crystal & symmetry & functional & net moment [μB per atom] \\
\hline
Li3VO4 & I-42m & DFT (PBE) & 0.00 \\